DFT results

GeSb2Te4 (R-3m)
functional: AM05
density of states within about 0.4 eV of the Fermi level: 0.455 states/eV per atom